1. BaPdAs2 (Cmcm), r2SCAN structure, axes c < a < b: r2SCAN+SOC average carrier speed at the Fermi level 6.78 ×10⁵ m/s
2. tetragonal Y₂Cu₂In intermetallic (P4/mbm), r2SCAN structure: LAK average carrier speed at the Fermi level 4.29 ×10⁵ m/s